Computed values

With r²SCAN+rVV10, we obtain for Bi₂Rb (Fd-3m) a unscreened plasma energy of free electrons of 6.47 eV, a lowest plasmon of 3.78 eV, a width of clear window above plasmon of 0.00 eV, a plasmonic quality −ε1/ε2 at 633 nm of 5.0, a sunlight absorbed by an opaque piece of 13 % and a daylight through a 10 nm film of 59 %.
Calculations on Zn₄Ba (I4/mmm) with r²SCAN yield a unscreened plasma energy of free electrons of 4.99 eV, a least unscreened plasma energy over polarisations of 4.42 eV, a lowest plasmon of 10.00 eV, a plasmonic quality −ε1/ε2 at 633 nm of 0.47, a sunlight absorbed by an opaque piece of 33 % and a daylight through a 10 nm film of 25 %.
With r²SCAN, we obtain for Co₅CuS₈ (F-43m) a unscreened plasma energy of free electrons of 1.77 eV, a lowest plasmon of 22.13 eV, a sunlight absorbed by an opaque piece of 58 %, a daylight through a 10 nm film of 31 % and a mean interband ε2 from 800 to 2500 nm of 17.
With r²SCAN, we obtain for GaRh₃V₁₂ (Pmmm) a unscreened plasma energy of free electrons of 2.47 eV, a least unscreened plasma energy over polarisations of 1.93 eV, a lowest plasmon of 11.82 eV, a plasmonic quality −ε1/ε2 at 633 nm of 0.24, a sunlight absorbed by an opaque piece of 32 % and a daylight through a 10 nm film of 12 %.